First-principles data

At the MACE-MPA-0 (machine-learned potential) level, YPbPO (space group P4/mmm) shows a bulk modulus of 96 GPa.